PBEsol gives a random distribution of Nb on the Cu sublattice of Cu [Fm-3m] (N_defects/N_sites = 5.8/100) an atomic RMSD from ideal lattice sites of 0.08 angstrom and a max. principal strain vs. ideal crystal of equal volume, any cell, ±2 % points of 0.5 %.